{"compound": "monoclinic PtCd₃Ag", "space_group": "Cm, No. 8", "method": "PET-OMat-S (machine-learned potential)", "shear modulus (Hill average) [GPa]": 18.65, "Young's modulus (Hill average) [GPa]": 52.04, "highest zone-centre vibration of the computed cell [cm⁻¹]": 147.2, "energy of mixing from PtAg4 and PtCd4 in the I4/m structure [meV/atom]": -46.42, "Poisson's ratio (Hill average)": 0.395, "longitudinal speed of sound in a polycrystal [km/s]": 3.103}
{"compound": "CsKTe", "space_group": "P4/nmm", "method": "r²SCAN", "shear modulus (Hill average) [GPa]": 5.61, "Young's modulus (Hill average) [GPa]": 14.70, "elastic constant C11 [GPa]": 21.80, "elastic constant C12 [GPa]": 5.39, "elastic constant C13 [GPa]": 10.48, "elastic constant C33 [GPa]": 20.90}